First-principles data

We ran PBEsol on CsScS₂ (No. 164) (remark: without LO-TO splitting) and found that its highest phonon wavenumber at q = 0 (without LO–TO splitting) is 319 cm⁻¹.

We ran r²SCAN on AgSnGaF₆ (No. 149) (remark: without LO-TO splitting) and found that its highest phonon wavenumber at q = 0 (without LO–TO splitting) is 513 cm⁻¹.

When Ag3Al5 (Pmm2) is calculated with EAM (force field) (remark: without LO-TO splitting), the highest phonon wavenumber at q = 0 (without LO–TO splitting) is 272 cm⁻¹.

We ran PBEsol on molybdenum trisulphide (MoS₃) (No. 74) (+2% biaxial strain in the (001) plane, other dimensions held) (remark: without LO-TO splitting) and found that its highest phonon wavenumber at q = 0 (without LO–TO splitting) is 448 cm⁻¹.

When Ca₂CdWO₆ (No. 146) is calculated with PET-OMat-S (machine-learned potential) (remark: without LO-TO splitting), the highest phonon wavenumber at q = 0 (without LO–TO splitting) is 757 cm⁻¹.

We ran SevenNet-0 (machine-learned potential) on BaNi₂Ti₂O₇ (No. 139) (remark: not the ground state; without LO-TO splitting) and found that its highest phonon wavenumber at q = 0 (without LO–TO splitting) is 571 cm⁻¹.

We ran MACE-MPA-0 (machine-learned potential) on MnCr₂CuN (No. 123) (remark: without LO-TO splitting) and found that its highest phonon wavenumber at q = 0 (without LO–TO splitting) is 541 cm⁻¹.

We ran r2SCAN+D3(BJ) on TeAsCl (No. 186) (-1.2% uniaxial strain along [1-100]) (remark: without LO-TO splitting) and found that its highest phonon wavenumber at q = 0 (without LO–TO splitting) is 265 cm⁻¹.

We ran PBEsol on MgCuGa (I4mm) (remark: without LO-TO splitting) and found that its highest phonon wavenumber at q = 0 (without LO–TO splitting) is 260 cm⁻¹.

We ran LDA on RbAlPH (P63mc) (+3% biaxial strain in the (0001) plane) (remark: without LO-TO splitting) and found that its highest phonon wavenumber at q = 0 (without LO–TO splitting) is 1672 cm⁻¹.

We ran PBEsol on Na₂AgCuSe₂ (No. 187) (remark: without LO-TO splitting) and found that its highest phonon wavenumber at q = 0 (without LO–TO splitting) is 211 cm⁻¹.

When Ti₂Nb₂SeS (No. 74) (+1.12% shear strain between [010] and [001]) is calculated with rVV10 (remark: without LO-TO splitting), the highest phonon wavenumber at q = 0 (without LO–TO splitting) is 312 cm⁻¹.

When InAlP₂ (No. 115) (-1.5% biaxial strain in the (100) plane) is calculated with PBEsol (remark: without LO-TO splitting), the highest phonon wavenumber at q = 0 (without LO–TO splitting) is 430 cm⁻¹.

When Ti2Ru4AgAl3 (P4mm) is calculated with PET-OMat-S (machine-learned potential) (remark: without LO-TO splitting), the highest phonon wavenumber at q = 0 (without LO–TO splitting) is 371 cm⁻¹.

We ran PBEsol on GaAl₃As₃Sb (No. 25) (remark: without LO-TO splitting) and found that its highest phonon wavenumber at q = 0 (without LO–TO splitting) is 370 cm⁻¹.

We ran r²SCAN on ScGaAl₂N₄ (No. 25) (remark: without LO-TO splitting) and found that its highest phonon wavenumber at q = 0 (without LO–TO splitting) is 718 cm⁻¹.